{"formula": "monoclinic arsenic (As)", "sg": "#14", "xc": "vdW-DF2", "isotropic shear modulus μ (Hill approximation) [GPa]": 8.59, "Hill Young's modulus E_H [GPa]": 22.80, "ν_VRH": 0.327, "experimental value": "As (R-3m): Young's modulus 39 GPa"}
{"formula": "cubic Ca₆SiGeO₂", "sg": "#225", "xc": "HSE06", "V/N [Å3/atom]": 21.0}
{"formula": "tetragonal Ga₅As₄Sb(100)", "sg": "#119", "case": "6.1 Å thin film", "xc": "HSE06", "calculated E_gap [eV]": 0.52}
{"formula": "orthorhombic Ca₂MgSbBi", "sg": "#36", "case": "neutral calcium-on-magnesium antisite, 30-atom simulation cell", "xc": "HSE06", "calculated largest energy gap near the Fermi level [eV]": 0.847, "calculated energy gap between occupied and unoccupied states [eV]": 0.847}
{"formula": "tetragonal Nb₃W₄Mo(110)", "sg": "#99", "case": "6.7 Å thin film", "xc": "r2SCAN", "⟨d_NN⟩ [angstrom]": 2.713, "z_max − z_min of the slab's atomic positions [angstrom]": 4.654, "minimum atomic pair distance r_min [angstrom]": 2.646}
{"formula": "orthorhombic Zr₃Ni", "sg": "#63", "xc": "EAM (force field)", "remark": "doubtful: it relaxed to a cell whose proportions differ from the given one's by over 8%", "V/N [Å3/atom]": 19.3}
{"formula": "C54 titanium disilicide", "xc": "vdW-DF2", "remark": "doubtful: it includes the strain energy of another functional's geometry", "ΔE_f [eV atom⁻¹]": -0.12, "experimental value": "formation enthalpy -42.9 kcal/mol (298 K)"}
{"formula": "CaRu4Sn6", "sg": "I-42m", "case": "(001) surface, 4.9 Å film", "xc": "r2SCAN", "surface formation energy [J/m^2]": 1.42}
{"formula": "tetragonal Ta₂Se", "sg": "#129", "case": "antimony at the tantalum position (13-fold site), doped with 12.5% antimony", "xc": "OFR2", "remark": "doubtful: the average over energy may be far from the value at the Fermi level itself, and can even change the other way", "average DOS within approximately ±0.4 eV of the Fermi level [states/eV per atom]": 0.520}
{"formula": "tetragonal CaNiGe", "sg": "#129", "case": "gallium at the germanium position, 1/8 substitution", "xc": "LDA", "remark": "doubtful: it includes the strain energy of another functional's geometry", "substitution energy [eV]": 0.21}
{"formula": "orthorhombic Ti₂NbGe₆(001)", "sg": "#21", "case": "20.2 Å thin film", "xc": "r2SCAN+D3(BJ)", "work function [eV]": 4.11}
{"formula": "ScPd4As2", "sg": "P42/mnm", "xc": "HSE06", "remark": "doubtful: it includes the strain energy of another functional's geometry", "ΔE_f [eV atom⁻¹]": -0.79}
{"formula": "tetragonal IrIn₂", "sg": "#140", "xc": "r2SCAN", "ΔE_f [eV atom⁻¹]": -0.23}
{"formula": "Hf5ScAu8", "sg": "Amm2", "xc": "PBEsol", "V/N [Å3/atom]": 18.5}
{"formula": "MgTi5Ni6", "sg": "C2/m", "case": "Ta substituting for Ti (site 2 of 3), 1 in 10", "xc": "rev-vdW-DF2", "average DOS within approximately ±0.4 eV of the Fermi level [states/eV per atom]": 1.032}
{"formula": "tetragonal Ru₅NiAl₆", "sg": "#123", "case": "molybdenum at the ruthenium position (site 2 of 3), 1/20 substitution", "xc": "rVV10", "average DOS within approximately ±0.4 eV of the Fermi level [states/eV per atom]": 0.613}